[DFT (r2SCAN)] B-decorated (10-11)[1-210] symmetric tilt grain boundary in hcp Ru, interstitial segregant, 2.53 atoms/nm² of boundary: shortest B-Ru distance = 2.00 Å, Bader charge of the B solute = 0.03 e, expansion normal to the boundary, relative to the clean one = 0.14 Å
[DFT (r2SCAN)] interstitial boron at the Σ3 (112)[1-10] symmetric tilt grain boundary in RuAl with the CsCl structure, 1.15 solutes per nm² of boundary: shortest B-Ru distance = 1.97 Å, shortest B-Al distance = 2.07 Å, Bader charge of the B solute = -0.86 e, expansion normal to the boundary, relative to the clean one = 0.08 Å